Simulation summary

Q: What does TASK on r2SCAN geometries give for F-43m 3C-SiC with 1.56% Al occupancy of the C site (7.6×10²⁰ cm⁻³) (neutral dopants in a periodic supercell, undoped r2SCAN lattice parameters, without SOC) (remark: not checked against measurements; one dopant per cell can't show mixed charge states)?
A: The number of free carriers per dopant in the host's bands is 0.00.

Task: estimate the transition-state theory on r2SCAN+rVV10 result for the reaction [C5H9O2]* + Ru(EtCp)2 → EtCp* + [C5H9O2]Ru(EtCp) (Ru(EtCp)2 = bis(ethylcyclopentadienyl)ruthenium) at a full inhibitor layer of pivalic acid (bound by tBuCOOH + NH2* → C5H9O2* + NH3; 3.4 per nm²), less one molecule per cell, on amorphous Si3N4 surface with 4.3 NH2 nm⁻² and 4.3 NH nm⁻² (10 Pa gas pressure, 1.16 nm² cell) (remark: not checked against measurements; from a constrained structure, not a true saddle; its edge-sharing tetrahedra may be unusually reactive; one patch of a glass that a learned potential made; the slab has a lower form; with estimated vibrations).
Answer: log10 of the prefactor of the reaction from the adsorbed state in s⁻¹ (250 °C) 12.9 and log10 of the rate constant of the reaction from the adsorbed state in s⁻¹ (250 °C) -47.7